DFT results

r2SCAN run on HfFe4Au (F-43m) finished: abs. cross section per particle volume (small sphere in water, 400–700 nm) = 16 μm²/μm³, abs. cross section per particle volume (small sphere in water, 700–1350 nm) = 3.9 μm²/μm³
r2SCAN run on LaAu4In2 (I4/mmm) finished: abs. cross section per particle volume (small sphere in water, 400–700 nm) = 15 μm²/μm³, abs. cross section per particle volume (small sphere in water, 700–1350 nm) = 3.9 μm²/μm³
r2SCAN run on SrCaRh2N2 (P-4m2) finished: abs. cross section per particle volume (small sphere in water, 400–700 nm) = 27 μm²/μm³, abs. cross section per particle volume (small sphere in water, 700–1350 nm) = 8.1 μm²/μm³
r2SCAN run on WMo5 (Cmmm) finished: abs. cross section per particle volume (small sphere in water, 400–700 nm) = 9.0 μm²/μm³, abs. cross section per particle volume (small sphere in water, 700–1350 nm) = 4.7 μm²/μm³